Computed values

Crystal  Space group  Case  Theory  Remark  Result
BaGeAs(11-20) surface  P-6m2  4.6 Å film  LDA  -  D(E) averaged from about 0.2 eV below to about 0.2 eV above EF 0.465 states/eV per atom
CrMn2Si  P4/mmm  -  r²SCAN  without LO-TO splitting  highest phonon wavenumber at q = 0 (without LO–TO splitting) 413 cm-1
SnIrSc(10-10) surface  P-62m  13.0 Å film  BEEF-vdW  -  D(E) averaged from about 0.2 eV below to about 0.2 eV above EF 0.622 states/eV per atom
CuCo2Ti2  P4/mbm  -  HISS  -  calculated electronic band gap 0.00 eV
La2Be2O5  C2/c  -  HSE06  -  unit-cell parameter a 7.529 Å; unit-cell edge length b 7.329 Å; c 7.410 Å
Nb8Au  I4/mmm  (100) surface, 4.8 Å film  r²SCAN  -  average nearest-neighbor distance 2.706 Å; z_max − z_min of the slab's atomic positions 2.990 Å; shortest nearest-neighbor distance 2.665 Å
Al6GaYN8  P-42m  Ba_Y defect, 1 in 4  PET-OMat-S (machine-learned potential)  -  substitutional energy 5.62 eV
Mg3La4Ag  P4/mmm  -  HSE06  -  D(E) averaged from about 0.4 eV below to about 0.4 eV above EF 0.805 states/eV per atom
TaHf2C2N(11-20) surface  P3m1  6.4 Å film  GGA-PBEsol  -  D(E) averaged from about 0.2 eV below to about 0.2 eV above EF 0.430 states/eV per atom
Al5Co  P-3m1  -  LDA  -  D(E) averaged from about 0.2 eV below to about 0.2 eV above EF 0.444 states/eV per atom; spin polarisation near the Fermi level -18.43 %; largest atomic spin magnetic moment 0.635 μ_B
Ti6In2N  Fm-3m  (111) surface, 4.8 Å film  HSE06  doubtful: it includes the strain energy of another functional's geometry  specific surface energy 1.88 J m-2
GaCu2AuS4  I-42m  -  r²SCAN  -  unit-cell parameter a 5.410 Å; c 10.45 Å
AuSrSi  P-6m2  Li_Au defect, 1 in 8  LDA  doubtful: it includes the strain energy of another functional's geometry  substitutional energy 1.35 eV
AgAu3  Cmmm  Ag_i× defect, 32-atom cell, Au-rich  MACE-MPA-0 (machine-learned potential)  -  formation energy 3.42 eV
La4N2O3  C2/m  (010) surface, 5.5 Å film  LDA  doubtful: it includes the strain energy of another functional's geometry  specific surface energy 1.38 J m-2
LaZnAl  C2/m  (100) surface, 7.6 Å film  MACE-MPA-0 (machine-learned potential)  -  specific surface energy 0.93 J m-2
Al4IrCo7Ta4  Immm  close pair  HSEsol  -  D(E) averaged from about 0.4 eV below to about 0.4 eV above EF 0.147 states/eV per atom; spin polarisation near the Fermi level 92.04 %; M_tot per cell 16 μ_B; largest atomic spin magnetic moment 1.470 μ_B
Ga5PAs4(1 0 0) surface  Imm2  7.9 Å film  GGA-PBEsol  -  E_vac − E_VBM 5.03 eV
Ge5Si5C2  P1  v_Ge× defect (site 1 of 5), 48-atom cell, from the pure elements  r²SCAN  -  formation energy 0.29 eV
A15 Nb3Si  Pm-3n  Ni_Nb defect, 1 in 24  r²SCAN  -  substitutional energy 0.02 eV
Pd2Ca6Ge  P31m  C_i× defect, 27-atom cell, from the pure elements  mBEEF  doubtful: it includes the strain energy of another functional's geometry  formation energy 0.93 eV
AgPt9Mg2  P4/mmm  Zn_Mg defect, 1 in 4  SOGGA11  -  substitutional energy 1.12 eV
Ag3SiTe4  I-42m  Se substituting for Te, 1 in 16  GGA-PBEsol  -  D(E) averaged from about 0.4 eV below to about 0.4 eV above EF 0.467 states/eV per atom
SnGe7Se7Te  Pmm2  neutral Ge vacancy (site 1 of 5), 32-atom cell  LDA  -  calculated E_LUMO − E_HOMO 0.000 eV